First-principles data

1. OH-terminated α-cristobalite SiO2(101) with 4.9 single Si-OH groups per nm², gain peak (mostly the C-C stretch of CH3 bonded to C) in the infrared difference spectrum (after less before, reacting groups only, field normal to the surface, 20 cm-1 line width) of the step O-H* + Mo(NtBu)2(NMe2)2 → O-Mo(NtBu)2(NMe2)* + HNMe2, supercell cross-section 1.6 nm²: r2SCAN+rVV10 (remark: not checked against measurements; the product may have lower forms) IR intensity increase ΔI per cell, as one line of the same peak height 16 km/mol